First-principles data

With DFT (r2SCAN), we obtain for interstitial P in Zn4SeS3 (space group P-43m) (an ordered alloy) (remark: this charge state isn't settled) a P–S nearest-neighbour bond length for charge +1 of 2.15 Å.